Simulation summary

compound, space group, system, functional, remark, result, observed
Zr4CoSb, P4/mcc, -, GGA-PBE, -, lattice constant a 6.623 Å; lattice constant c 5.715 Å, -
bcc Fe, Im-3m, at 8 GPa, r²SCAN, -, net magnetic moment 2.58 μB per atom, "Fe (bcc, Im-3m) at ambient pressure: saturation moment per atom = 2.2 μB"
Cd2Hg2S2TeSe, Pm, +2.4% uniaxial strain along [001], HSE, "doubtful: the step to a band edge, which was taken from another method's bands, may not hold here", calculated band gap 0.00 eV, -
Sc2PBr, P4/mmm, at 8 GPa, PET-MAD-S 1.6 (machine-learned potential), without LO-TO splitting, highest zone-center phonon frequency 246 cm⁻¹, -
ordered Ba0.5Ca0.5HfO3, Pmm2, -, GGA-PBE, -, static dielectric constant 39.5, -
SnZnS2, R3m, +1.2% biaxial strain in the (0001) plane, rev-vdW-DF2, -, volume 25.1 Å³ per atom, -
Ba2TiSnO6, P4/mmm, (110)-plane biaxial strain: -3%, GGA-PBEsol, -, calculated smallest direct gap 2.950 eV, -
ruthenium monosilicide (RuSi), Fm-3m, at 4.5 gigapascals, GGA-PBE, -, enthalpy relative to the P213 structure 688.8 meV/atom, -